Hf6BC5 in C2/m / anisotropic Eliashberg theory in r2SCAN / Tc (anisotropic Eliashberg, r2SCAN) 0.0 K